Simulation summary

Q: What does DFT-r2SCAN give for GeTiZn [Cmcm] (remark: the magnetic order is undecided)?
A: The net moment is 0.1 μB per atom.

Q: What does r2SCANh give for Ag3TaO4 [P4122]?
A: The net moment is 0.0 μB per atom.

Task: estimate the DFT-HSE06 result for Si2Te3 [P1].
Answer: net moment 0.0 μB per atom

Task: estimate the HSEsol result for CsScSnS4 [C2/m].
Answer: net moment 0.0 μB per atom

Q: What does DFT-r2SCAN give for MgSc5O8 [F-43m]?
A: The net moment is 0.0 μB per atom.

Task: estimate the DFT-r2SCAN result for SrNiAl3 [I4mm].
Answer: net moment 0.0 μB per atom

Task: estimate the r2SCAN+U result for KDy2CuO4 [P-3m1] (remark: 4f moments left out).
Answer: net moment 0.0 μB per atom

Q: What does DFT-r2SCAN give for ordered TaW₀.₅Mo₀.₅N [P4mm]?
A: The net moment is 0.0 μB per atom.

Task: estimate the DFT-HSE06 result for LaN₂Sc [R-3m].
Answer: net moment 0.0 μB per atom

Q: What does r2SCAN+rVV10 give for Mg2Nb11Sb3 [Pmm2]?
A: The net moment is 0.0 μB per atom.

Q: What does DFT-r2SCAN give for AgAsP₂Si₂ [Imm2]?
A: The net moment is 0.0 μB per atom.

Q: What does DFT-r2SCAN give for BHf₂NaO₂ [P-3m1]?
A: The net moment is 0.0 μB per atom.

Task: estimate the DFT-r2SCAN result for AuScSi [F-43m].
Answer: net moment 0.0 μB per atom

Q: What does DFT-r2SCAN give for AsNaS₂Sc₂ [R-3m]?
A: The net moment is 0.0 μB per atom.

Q: What does DFT-r2SCAN give for As₂CoFe₂P₄ [Pbca]?
A: The net moment is 0.0 μB per atom.

Task: estimate the DFT-r2SCAN result for GeNiZr [Pnma].
Answer: net moment 0.0 μB per atom

Task: estimate the DFT-r2SCAN result for Zr2V3Al [P63/mmc].
Answer: net moment 0.1 μB per atom

Task: estimate the DFT-r2SCAN result for AgAuSe₃Si [Cc].
Answer: net moment 0.0 μB per atom

Task: estimate the DFT-r2SCAN result for ScAlN2 [P3m1].
Answer: net moment 0.0 μB per atom

Q: What does DFT-HSE06 give for Mg3Ga3N5 [R3m]?
A: The net moment is 0.0 μB per atom.

Task: estimate the DFT-r2SCAN result for Nb₂SiV₃ [P6₃/mmc].
Answer: net moment 0.0 μB per atom

Q: What does r2SCAN+rVV10 give for Au₆Pd₄Po₄Te₇ [C2/m]?
A: The net moment is 0.0 μB per atom.

Task: estimate the DFT-r2SCAN result for AgNaS₃Sn [Cc].
Answer: net moment 0.0 μB per atom

Q: What does r2SCAN+rVV10 give for Be₄PoTe₃ [P-43m]?
A: The net moment is 0.0 μB per atom.

Q: What does DFT-r2SCAN give for BeNi₃Si₄ [R-3m]?
A: The net moment is 0.0 μB per atom.

Task: estimate the DFT-r2SCAN result for TcZr₈ [R32].
Answer: net moment 0.0 μB per atom

Task: estimate the DFT-PBEsol result for Cs2Bi2V2WO12 [C2/c].
Answer: net moment 0.0 μB per atom

Task: estimate the DFT-r2SCAN result for Al₆C₂Mn₃ [C2].
Answer: net moment 0.0 μB per atom

Q: What does DFT-r2SCAN give for Mn4GeSi3 [R3]?
A: The net moment is 1.0 μB per atom.

Task: estimate the DFT-r2SCAN result for Ta7CrFe8Sb8 [F-43m].
Answer: net moment 0.0 μB per atom

Task: estimate the DFT-r2SCAN result for Cu₂InLuTe₄ [I-4].
Answer: net moment 0.0 μB per atom

Q: What does r2SCAN+rVV10 give for half-Heusler IrSbZr?
A: The net moment is 0.0 μB per atom.